Calculated properties

InSbS (space group #12) by rVV10 -> atomic volume 30.3 Å^3/atom
InB3N2As2 (space group #156) by HSE06 -> atomic volume 12.2 Å^3/atom